Calculated properties

| Crystal | Space group | Theory | Density [g cm⁻³] | Mean distance to the closest neighbouring atom [Å] | Cell parameter a [Å] | Cell length b [Å] | Unit cell dimension c [Å] | Average distance from Ga to its 4 nearest neighbors [Å] |
|---|---|---|---|---|---|---|---|---|
| Al3GaP2As2 | P-1 | HSE | 3.377 | 2.362 | 7.880 | 7.884 | 8.037 | 2.474 |